Calculated properties

At the r²SCAN level, Ta2Ti2SrBa2NaO12 (R-3m) shows a bulk modulus of 181 GPa.
According to r2SCAN+rVV10, ordered InGe1.5Si0.5S (P3m1) has a bulk modulus of 42 GPa.
At the r2SCAN+rVV10 level, rock-salt SnTe (Fm-3m) shows a bulk modulus of 47 GPa. In experiments on SnTe (Fm-3m), the bulk modulus is 42 GPa (NaCl type, mean cation polyhedral modulus, equals crystal's by symmetry).
At the r²SCAN level, Mg2Na2N (R-3m) shows a bulk modulus of 30 GPa.